## scandium nickel boride (Sc₂Ni₃B₆) [Cmmm]
DFT (r2SCAN) results
elastic constant (C11): 402 GPa
elastic constant (C12): 118 GPa
elastic constant (C13): 126 GPa
elastic constant (C22): 454 GPa
elastic constant (C23): 92.8 GPa
elastic constant (C33): 394 GPa

## VSrH₂O [I4/mcm]
DFT (r2SCAN) results
field gradient Vzz (Sr): 6.81 ×10²¹ V/m²
field gradient's asymmetry (Sr): 0.00
quadrupole coupling size (Sr): 50.2 MHz
highest NQR line (Sr): 8.37 MHz
field gradient Vzz (V): -4.65 ×10²¹ V/m²
field gradient's asymmetry (V): 0.00